Simulation summary

With r2SCAN, we obtain for SrCuF5 [C2/c] a field gradient Vzz (Sr) of 2.09 ×10²¹ V/m², a field gradient's asymmetry (Sr) of 0.88, a quadrupole coupling size (Sr) of 15.4 MHz, a highest NQR line (Sr) of 2.40 MHz, a field gradient Vzz (Cu) of 8.37 ×10²¹ V/m² and a field gradient's asymmetry (Cu) of 0.86. Calculations on antifluorite K2ReCl6 [Fm-3m] with r²SCAN+rVV10 yield a mean electron effective mass of 1.70 m_e. With r²SCAN+U, we obtain for Li2YNpF8 [I-4] a nearest neighbours (Li–F) of 1.89 Å, a nearest neighbours (Y–F) of 2.25 Å and a nearest neighbours (Np–F) of 2.38 Å. With r2SCAN, we obtain for BaNd2PtO5 [P4/mbm] an electron mass (in the ab plane) of 0.67 m_e and an electron mass (along c) of 0.91 m_e. Calculations on TiNi6Cu [P4/mmm] with r2SCAN yield a field gradient Vzz (Ti) of -1.39 ×10²¹ V/m², a field gradient's asymmetry (Ti) of 0.00, a quadrupole coupling size (Ti) of 8.32 MHz, a highest NQR line (Ti) of 1.78 MHz, a field gradient Vzz (Cu) of 0.45 ×10²¹ V/m² and a field gradient's asymmetry (Cu) of 0.00. With r2SCAN, we obtain for BaSrAgAu [F-43m] an absorption of a small sphere in water (400 to 700 nm) of 27 μm²/μm³ and an absorption of a small sphere in water (700 to 1350 nm) of 15 μm²/μm³. With r²SCAN+rVV10, we obtain for La2PdTe3 [Pnma] a mean Bader basin volume (La) of 22.9 Å³, a mean Bader basin volume (Pd) of 22.9 Å³ and a mean Bader basin volume (Te) of 35.7 Å³. With r2SCAN, we obtain for BaCuTeO6 [P312] a hole mass (in the ab plane) of 7.2 m_e and a hole mass (along c) of 7.0 m_e. Calculations on cobaltoblödite (Na2Co(SO4)2·4H2O) with r²SCAN+U yield a magnetisation of 0.14 T. With r²SCAN+rVV10 shifted to the HSE06 gap, we obtain for Gd(OH)2Cl [Pnma] a refractive index at 589 nm (along a) of 1.85, a refractive index at 589 nm (along b) of 1.85 and a refractive index at 589 nm (along c) of 1.82. With r²SCAN+U, we obtain for BaLuCo4O7 [Cc] an electrons per atom (filled shells, Ba 5p) of 5.9, a band centre from the valence band top (filled shells, Ba 5p) of -12.04 eV, an electrons per atom (filled shells, Lu 5d) of 1.2, a band centre from the valence band top (filled shells, Lu 5d) of -3.71 eV, an electrons per atom (filled shells, Lu 4f) of 14 and a band centre from the valence band top (filled shells, Lu 4f) of -2.43 eV. With r2SCAN, we obtain for La3Fe7Al2 [R-3m] a calculated band gap of 0.00 eV. With r2SCAN, we obtain for La2Mg16Rh [R3m] a mean Bader basin volume (La) of 30.0 Å³, a mean Bader basin volume (Mg) of 14.3 Å³ and a mean Bader basin volume (Rh) of 47.0 Å³. With r2SCAN, we obtain for Ca2GaRhO6 [P21/c] a bulk over shear modulus of 2.27, a longitudinal sound speed of 7.33 km/s, a transverse sound speed of 3.86 km/s, a mean sound speed of 4.32 km/s, a Debye temperature of 576 K and a minimum lattice thermal conductivity of 1.7 W/(m K). With r2SCAN, we obtain for Ag2ScGaS4 [I-4] an electron mass (in the ab plane) of 1.5 m_e and an electron mass (along c) of 0.68 m_e. With r2SCAN, we obtain for KZnPuO5 [C2/c] a volume of 15.6 Å³/atom.